Simulation summary

Compound & System & Method & Remark & Mean ICOHP of the intact Cu–Cu back bonds before modification, for surface Cu bonded to 1 I of the added atoms [eV] & Average back-bond ICOHP to Cu after surface modification (unbroken bonds, surface Cu with 1 added I) [eV] \\
\hline
clean Cu(110) surface after uptake of 1.4 I atoms/nm² & in-plane supercell area: 0.72 nm2 & r²SCAN+rVV10 & from a provisional projection & -0.93 & -0.89 \\